First-principles data

CoCuCrS4 [P222] was studied in PBEsol+SOC (remark: doubtful: it includes the strain energy of another functional's geometry), where its ΔE_mix vs. P-42m Cu2CrS4 and P-42m Co2CrS4 equals 11.57 meV per atom.